Calculated properties

amorphous gallium-zinc oxide (2:1 Ga:Zn), O atom (neighbours Ga at 1.85 Å (which has 4 O), Zn at 1.91 Å (5 O), Zn at 1.96 Å (4 O); 2.95 Å from the defect) at interstitial H (charge -1; as H on metal; nearest metals Ga at 1.7 Å, Zn at 1.8 Å, Ga at 2.2 Å, Zn at 3.0 Å and Ga at 3.1 Å) by HSE06 on r²SCAN geometries (remark: such values missed their lab check; a learned potential made the glass; usually not the lowest form at this charge) => ¹⁷O quadrupole coupling C_Q (eQV_zz/h) 4.62 MHz, EFG asymmetry parameter η 0.64
amorphous indium-gallium oxide (1:2 In:Ga), O atom (bonded to 2 In and 1 Ga; 2.41 Å from the defect) at an O vacancy (charge +2; the missing O was bonded to 2 In and 2 Ga; nearest metals In at 2.0 Å, Ga at 2.3 Å, Ga at 2.4 Å, In at 2.5 Å and In at 3.5 Å) by HSE06 on r²SCAN geometries (remark: such values missed their lab check; a learned potential made the glass; the sign means little, as η is near 1) => ¹⁷O quadrupole coupling C_Q (eQV_zz/h) 5.52 MHz
amorphous indium-zinc oxide (1:2 In:Zn), O atom (bonded to 4 Zn; 3.75 Å from the defect) at an O vacancy holding one H (charge +1; as H on metal; the missing O was bonded to 1 In and 3 Zn; nearest metals Zn at 1.7 Å, In at 1.9 Å, Zn at 2.2 Å, Zn at 2.7 Å and In at 3.3 Å) by LAK on r²SCAN geometries (remark: such values missed their lab check; a learned potential made the glass) => ¹⁷O quadrupole coupling C_Q (eQV_zz/h) 1.78 MHz
amorphous indium-gallium oxide (1:5 In:Ga), O atom (bonded to 3 Ga at 1.88 to 1.94 Å), defect-free quenched configuration #5 by HSE06 on r²SCAN geometries (remark: such values missed their lab check; a learned potential made the glass) => ¹⁷O quadrupole coupling C_Q (eQV_zz/h) 6.30 MHz